Simulation summary

With r2SCAN+rVV10, we obtain for a surface Rh atom (bonded to 9 Rh, and to N and 3 Si of the adsorbate; level with the adsorbate-free surface's top heavy atom) beside reacted trisilylamine (split into H3NSi3 (on Rh) and 6 × H (on Rh)) on clean (111) surface of rhodium (adsorbate coverage of 1.01 per nm²) (remark: other products may be lower) a lower end of the Rh–Rh bond-length range of 2.64 Å, a longest Rh–Rh bond length of 2.70 Å, a length of the Rh-N bond to the adsorbed species of 2.20 Å and a length of the Rh-Si bond to the adsorbed species of 2.61 Å.